DFT results

Crystal & Symmetry & Functional & Result \\
\hline
orthorhombic MoSi8TiW2 & Pmmm, orthorhombic & PET-OMat-S (machine-learned potential) & lowest optical phonon frequency at Γ (imaginary shown as negative) 138.7 cm^-1 \\
orthorhombic MgP2 & Pna2_1, orthorhombic & DFT-r2SCAN & lowest optical phonon frequency at Γ (imaginary shown as negative) 67.83 cm^-1; lattice thermal conductivity (κxx + κyy + κzz)/3 at 300 K 12.53 W/m-K; average lattice thermal conductivity of the isotopically pure crystal at 300 K 12.65 W/m-K \\